First-principles data

Task: estimate the LAK ΔSCF on r2SCAN geometries result for a Zn atom (neighbours O at 1.82, 1.87 and 1.99 Å; nearest metal Zn at 2.90 Å; 2.66 Å from the defect) at interstitial H (charge +1; as a hydroxyl; nearest metals Zn at 2.3 Å, In at 2.6 Å, Ga at 2.6 Å, Zn at 2.7 Å and In at 3.0 Å) in InGaZnO<sub>4</sub> (amorphous, quench rate = 270 K/ps) (remark: not checked against measurements; a learned potential made the glass; without the cell's charged background, about 0.2 eV higher per unit of positive charge).
Answer: zinc 2p core-level binding energy minus its mean value in the film without defects 0.50 eV